Calculated properties

Within DFT-r2SCAN, a neutral vacant Cu site (VCu) in Ca2MgCu2 [No. 164] (30-atom host supercell) is found to have a mean density of states in a window of roughly ±0.4 eV centred on EF of 0.622 states/eV per atom. Sr3Mg2Au4Ga2 [No. 164] was studied in WC, where its mean density of states in a window of roughly ±0.4 eV centred on EF equals 0.504 states/eV per atom. Within DFT-PBEsol, Ta3Mo2 [No. 166] is found to have a mean density of states in a window of roughly ±0.4 eV centred on EF of 0.757 states/eV per atom. Co substituting for Si in Mg2SiO4 [Fd-3m] (1 in 8) was studied in DFT-PBEsol, where its substitutional energy equals 7.01 eV. The (100) surface of CoPd2 [C2/m] (9.7 Å film) was studied in DFT-PBEsol, where its mean density of states in a window of roughly ±0.2 eV centred on EF equals 1.010 states/eV per atom, its spin polarisation in the vicinity of the Fermi level equals -66.64 % and its largest atomic spin magnetic moment equals 2.100 Bohr magnetons. InGa5P3As3 [No. 25] was studied in SOGGA, where its calculated widest gap in the density of states around EF equals 0.899 eV and its calculated gap between the highest occupied and lowest unoccupied levels equals 0.899 eV. Within DFT-PBEsol, the (001) facet of Mg5Rh4Ga2 [No. 2] (14.9 Å thick film) is found to have a work function of 4.44 eV. Within DFT-HSE06, the (010) facet of Ag2Cu2TeO6 [No. 12] (8.8 Å thick film) (remark: not the ground state) is found to have an electron affinity (EA) of 3.83 eV. Within r2SCAN-L, substitutional In on the vanadium site (In_V) in A15 V3Sn (sublattice concentration 1/24) (remark: doubtful: it includes the strain energy of another functional's geometry) is found to have a substitutional energy of 0.99 eV. The (010) facet of MgCdSeTe [No. 9] (4.4 Å thick film) was studied in DFT-HSE06, where its average nearest-neighbour interatomic distance equals 2.586 Å, its distance between the top and bottom atomic planes of the slab equals 2.992 Å and its separation of the closest pair of atoms equals 2.496 Å. Within TASK, the (100) facet of VAu [No. 11] (10.9 Å thick film) is found to have a mean density of states in a window of roughly ±0.2 eV centred on EF of 0.685 states/eV per atom. Within HSE03, WCr2 [Fd-3m] is found to have a mean density of states in a window of roughly ±0.4 eV centred on EF of 0.907 states/eV per atom. Within PET-OMat-S (machine-learned potential), Co4NiAl3 [R3m] is found to have an incompressibility of 144 GPa. Within PBEsol+DMFT, substitutional Ca on the Mg site (Ca_Mg) (site 1 of 2) in Mg3VO4 [No. 65] (sublattice concentration 1/12) is found to have a largest lasting magnetic moment of any d shell in the paramagnetic regime of 2.914 Bohr magnetons and a highest instantaneous on-site magnetic moment of the d electrons of 2.989 Bohr magnetons. Within DFT-r2SCAN, the (110) facet of Ti3Fe2Pd [No. 123] (4.1 Å thick film) is found to have a mean density of states in a window of roughly ±0.2 eV centred on EF of 0.851 states/eV per atom. Within MACE-MPA-0 (machine-learned potential), Ti4Nb4Mo4CoCu3 [No. 215] is found to have a modulus of rigidity (Hill average) of 53.97 GPa, a Young's modulus E in the Hill approximation of 146.9 GPa, a highest Gamma-point phonon wavenumber of the calculated cell of 249.4 cm⁻¹, a ΔE_mix vs. F-43m TiNbMoCo and F-43m TiNbMoCu of 7.318 meV/atom, a Poisson's ratio (Voigt–Reuss–Hill average) of 0.361 and a longitudinal acoustic velocity (polycrystalline average) of 5.553 km s⁻¹.